DFT results

At the GLLB-SC level, ordered CuScS1.5Se0.5 (space group C2, no. 5) (pressurized to 0.5 GPa) shows an electron band mass of 0.98 m0. According to PBEsol, Cs3BiSbCl9 (space group P3m1, no. 156) has an electron band mass of 0.52 m0. According to LAK, YScH6O6 (space group P-6, no. 174) has an electron band mass of 0.64 m0. At the PBEsol level, LaYAl2O6 (space group I-42m, no. 121) (-3.6% uniaxial deformation along [100]) shows an electron band mass of 0.62 m0. According to PBE, HfSn3O8 (space group Pmmm) (+0.75% shear strain between [100] and [001]) (remark: doubtful: the differences between the cells may be largely numerical noise or rounding) has an electron band mass of 0.24 m0. According to vdW-DF-C09, GaAlO3 (space group Cm, no. 8) (ε_biax = +1.6% in the (001) plane) has an electron band mass of 0.29 m0. At the r2SCAN+D3(BJ) level, ordered Cd0.5Zn0.5SnO2 (space group P4/nmm, no. 129) (remark: doubtful) shows an electron band mass of 0.45 m0. According to PBE+D3, wurtzite GaN (space group P63mc, no. 186) (ε_biax = +3% in the (0001) plane) has an electron band mass of 0.15 m0. Experiment gives unstrained GaN (wurtzite, P63mc) an electron mass of 0.2 m_e (300 K). According to GFN1-xTB (tight binding), TiO2(B) (-0.75% uniaxial deformation along [010]) (remark: doubtful) has an electron band mass of 2.42 m0. Experimentally, unstrained TiO2 (anatase, I41/amd) has an electron mass of 1 m_e (approximate). At the PBEsol level, BiGaO3 (space group I4/mcm, no. 140) (in the unit cell of LuGaO3) shows an electron band mass of 0.23 m0. According to revTPSS, Ba2PbTiO6 (space group Pmm2, no. 25) has an electron band mass of 0.28 m0. According to AM05, CsCu2Br3 (space group Cmcm, no. 63) has an electron band mass of 0.34 m0. At the PBEsol level, ScZnAlO4 (space group R3m, no. 160) ((0001)-plane biaxial strain: -3%, cell clamped out of plane) shows an electron band mass of 0.43 m0. According to PBE+D3(BJ), ZrSn4S8Se2 (space group P3m1, no. 156) has an electron band mass of 0.58 m0. According to PBEsol, GaAl2N3 (space group P3m1, no. 156) ((10-10)-plane biaxial strain: +1.5%, cell clamped out of plane) has an electron band mass of 0.23 m0. According to PBE, Ti2Sn3O10 (space group P-421m, no. 113) has an electron band mass of 0.38 m0.